Calculated properties

Within LDA+U, rhombohedral NiCrF6 (space group R-3, #148) (under biaxial strain of -3% in the (0001) plane) is found to have a largest spin moment on one atom of 1.921 μB.
C6H14Cl4CoN2 (space group P21/c) was studied in rVV10, where its largest spin moment on one atom equals 2.418 μB.
orthorhombic CuLa2N3 (space group Immm, #71) was studied in r²SCAN, where its net magnetic moment equals 0.05 μB per atom.
Within r²SCAN, rhombohedral GdRbTe2 (space group R-3m, #166) (remark: without LO-TO splitting) is found to have a highest zone-center phonon frequency of 143 cm⁻¹.
TaSn4S6Se4 (space group P3m1) was studied in r2SCAN+D3(BJ), where its volume equals 23.5 Å³ per atom.
L12 Co3Al was studied in SCAN, where its net magnetic moment equals 1.12 μB per atom.
Within WC, rhombohedral LaLiSe2 (space group R-3m, #166) is found to have a formation energy of -1.72 eV per atom.
Within GGA-PBEsol, trigonal AlRbSe2O8 (space group P-3m1, #164) (at a pressure of 8 GPa) is found to have a volume of 13.4 Å³ per atom.
Within HSE, Cu2GaScO4 (space group P-3m1) (on the lattice of Cu2GaAlO4) is found to have a calculated band gap of 3.07 eV.
Within r²SCAN, monoclinic Mo4MgCa3O16 (space group C2, #5) is found to have a lattice constant a of 10.07 Å, a lattice constant b of 11.51 Å, a lattice constant c of 6.997 Å, a density of 4.402 g/cm³, a mean distance to the nearest neighbour of 1.885 Å and a β of the conventional cell of 133.1 °.
hcp Ar (space group P6_3/mmc, #194) (at a pressure of 1 GPa) was studied in r2SCAN+rVV10, where its calculated smallest direct gap equals 9.727 eV. In experiments on Ar (fcc, Fm-3m) at ambient pressure, the band gap is 14.15 eV.
Sn6Ge5Si (space group P3m1) (-1.6% biaxial strain in the (0001) plane) was studied in r²SCAN (remark: doubtful), where its energy relative to the unstrained cell equals 5.620 meV/atom.
Within HSEsol, VMo2TaSe8 (space group P3m1) is found to have a calculated band gap of 0.00 eV.
tetragonal Al4CoIr2 (space group P4/mmm, #123) was studied in MS1, where its volume equals 14.4 Å³ per atom.
Within HSE, monoclinic ZnN6 (space group C2, #5) is found to have a volume of 14.9 Å³ per atom.
tetragonal Pt8Sc2P (space group P4/mmm, #123) was studied in SevenNet-l3i5 (machine-learned potential), where its volume equals 16.0 Å³ per atom.
monoclinic Sr2TeSeV4O16 (space group C2/m, #12) (at a pressure of 4.5 GPa) was studied in r²SCAN, where its mean electron effective mass equals 1.19 electron masses.
rhombohedral WTe2F (space group R-3m, #166) was studied in GGA-PBEsol, where its calculated band gap equals 0.00 eV.
Within GGA-PBEsol, tetragonal Ni2LaC4 (space group I4_1/amd, #141) is found to have a volume of 10.9 Å³ per atom.
tetragonal AgAu (space group I4_1/amd, #141) (starting space group Fddd) was studied in EAM (force field), where its bulk modulus equals 139 GPa.
Within GGA-PBEsol, trigonal ZnHgCd4Te6 (space group P3m1, #156) ([0001] axis strained uniaxially by +1%) (remark: doubtful: the gap is so narrow that the bands may be inverted) is found to have a mean electron effective mass of 0.03 electron masses.
WCo5 (space group Cmmm) (+1.2% biaxial strain in the (001) plane) was studied in GGA-PBEsol, where its net magnetic moment equals 0.67 μB per atom.
monoclinic WReS2Se2 (space group Pm, #6) was studied in HSE06+D3(BJ), where its calculated band gap equals 0.00 eV.
Mo2In2C (space group P63/mmc) was studied in r²SCAN, where its density equals 8.633 g/cm³, its mean distance to the nearest neighbour equals 2.409 Å, its lattice constant a equals 3.160 Å, its lattice constant c equals 19.28 Å and its mean distance from the In site to its 10 nearest neighbours equals 3.059 Å.
orthorhombic In2MgO4 (space group Cmce, #64) was studied in LAK, where its mean electron effective mass equals 0.24 electron masses.
Within HSE, trigonal Pd3Mn2Ge (space group P-3m1, #164) (at a pressure of 6 GPa) is found to have a bulk modulus of 165 GPa.
tetragonal Sn2Mn2Lu (space group I4/mmm, #139) ((100) biaxial strain, ε_∥ = -4.5%, ε_⊥ = 0) was studied in PBEsol+DMFT (remark: not the ground state), where its largest lasting moment of a d shell in the paramagnet equals 2.661 μB and its largest instantaneous moment of a d shell equals 3.049 μB.
orthorhombic VOBr2 (space group Immm, #71) (nonmagnetic calculation) was studied in r2SCAN+D3(BJ), where its calculated band gap equals 0.00 eV.
tetragonal TiCo2Mo (space group I4/mmm, #139) (at a pressure of 10 GPa) was studied in WC, where its density of states within about 0.2 eV of the Fermi level equals 1.075 states/eV per atom and its mean Fermi velocity equals 3.474 10⁵ m/s.
Zr3TiAs4 (space group P3m1) (at 5 GPa) was studied in r²SCAN, where its density of states within about 0.2 eV of the Fermi level equals 0.333 states/eV per atom.
rhombohedral NiCoGe2Si2 (space group R3m, #160) (under biaxial strain of +3% in the (0001) plane) was studied in PET-OMat-S (machine-learned potential), where its energy relative to the unstrained cell equals 13.08 meV/atom and its mean in-plane stress, positive in tension equals 5.212 GPa.
Within rev-vdW-DF2, GeAt2 (space group P63mc) is found to have a hole mass (harmonic mean over directions) of 1.165 m_e.